Computed values

Compound, System, Method, Remark, Result
O interstitial at the asymmetric Σ23 (5 1̄4 3)/(5̄ 1̄3 6) grain boundary in bcc Mo (40.5° misorientation), "rank 63 among 86 sites, lowest MLIP energy first, solute density 0.66 nm⁻²", PBEsol + Landauer transport, the same calculation in r2SCAN missed its lab check on pure metals' clean boundaries; it moved off that site as it relaxed, "added area-specific resistance vs. the undoped boundary 0.077 fΩ m²; specific resistance 0.969 fΩ m²; 1 − T̄ for electrons incident from the (5 1̄4 3) grain (T̄ = mean transmission probability) 55.1 %; 1 − T̄ for electrons incident from the (5̄ 1̄3 6) grain (T̄ = mean transmission probability) 54.6 %; area-normalised Landauer conductance, G/A 0.5666 ×10¹⁵ S/m²"
Ag solute at the Σ13(320)[001] symmetric tilt grain boundary of fcc Cu, "substitutional at Cu site, 4.34 solute atoms/nm²", r2SCAN + Landauer transport, this method missed its lab check on pure metals' clean boundaries; may not be converged, "added area-specific resistance vs. the undoped boundary 0.056 fΩ m²; specific resistance 0.173 fΩ m²; average electron reflection coefficient 16.8 %; area-normalised Landauer conductance, G/A 0.9690 ×10¹⁵ S/m²"
H at the Σ7 (21-30)[0001] symmetric tilt grain boundary in hcp Ru, "interstitial, 3.28 solute atoms per nm²", PBEsol + Landauer transport, the same calculation in r2SCAN missed its lab check on pure metals' clean boundaries, "added area-specific resistance vs. the undoped boundary 0.014 fΩ m²; specific resistance 0.594 fΩ m²; average electron reflection coefficient 46.4 %; area-normalised Landauer conductance, G/A 0.7810 ×10¹⁵ S/m²"